Simulation summary

## gaseous Al(iBu)3, name: triisobutylaluminium (TIBA)
ωB97M-V//ωB97X-D3(BJ) results
IP_vert: 8.79 eV
adiabatic ionization energy (AIE): 7.91 eV